Calculated properties

- gaseous Cu(nacnac)(C2H4)⁺, doublet, cation of: (N,N'-dimethyl-2,4-pentanediiminato)(ethylene)copper: ωB97X-D3(BJ) Hirshfeld charge on the Cu atom 0.45 e, Hirshfeld charge on the N,N'-dimethyl-2,4-pentanediiminato ligand 0.50 e, Hirshfeld charge on the ethylene ligand 0.05 e, Hirshfeld spin population on the Cu atom 0.04, Hirshfeld spin population on the N,N'-dimethyl-2,4-pentanediiminato ligand 0.96, Hirshfeld spin population on the ethylene ligand 0.00